Computed values

Formula; Symmetry; Method; Energy of formation [eV/atom]
orthorhombic RbErZnSe3; Cmcm; r2SCAN+rVV10; -1.6